Simulation summary

Ga-doped Si (Fd-3m, 7.7×10²⁰ cm⁻³, 1.56 at.% substitutional Ga), without spin-orbit coupling, periodic arrangement of neutral dopant atoms, undoped bulk r2SCAN cell dimensions / HSE06 on r2SCAN geometries (remark: this method missed its lab check) / plasma effective mass of holes (undoped host, rigid bands, same carrier density) 0.370 m_e / unscreened free-carrier plasma energy from rigid emptying of the undoped host's valence bands to the same hole concentration 1.70 eV
SiGe (F-43m) with B replacing 0.926% of the Ge atoms (2.2×10²⁰ cm⁻³), ordered alloy, periodically repeated neutral dopants, lattice constants fixed at the undoped r2SCAN values, no SOC / LAK on r2SCAN geometries (remark: the same calculation in HSE06 missed its lab check) / plasma effective mass of holes (undoped host, rigid bands, same carrier density) 0.304 m_e / unscreened free-carrier plasma energy from rigid emptying of the undoped host's valence bands to the same hole concentration 0.991 eV
Si3Ge (P-4m2) with Al on 4.17% of the Si sites (1.5×10²¹ cm⁻³), ordered alloy, periodic array of neutral dopants, site beside 2 Si and 2 Ge, at the undoped r2SCAN lattice, site symmetry mm2, no spin-orbit coupling / HSE06 on r2SCAN geometries (remark: this method missed its lab check; another form is close in energy, and other methods may prefer it) / plasma effective mass of holes (undoped host, rigid bands, same carrier density) 0.375 m_e / unscreened free-carrier plasma energy from rigid emptying of the undoped host's valence bands to the same hole concentration 2.36 eV
1.3×10²¹ cm⁻³ Sb-doped SiC (polytype 4H, P63mc, C-site dopant fraction 2.78%), ordered neutral h-site dopants, 4 Si neighbors, undoped-host lattice (r2SCAN), site sym. 3m, w/o SOC / TASK on r2SCAN geometries (remark: the same calculation in HSE06 missed its lab check; another form is close in energy, and other methods may prefer it) / rigid-band electron optical effective mass of the undoped host at equal carrier density 0.428 m_e / unscreened plasma frequency ħω_p (rigid-band model of the undoped host, same electron density) 2.08 eV